Computed values

## Pt1 S2 Se2 Sn1 [Cm], sheet, 4-layer slab
LDA results
remark: doubtful
E_vac − EF: 4.84 eV

## In2 La1 Pd8 [P-1]
r2SCAN+SOC results
remark: doubtful: it includes the strain energy of another functional's geometry
ΔEf: -0.56 eV/atom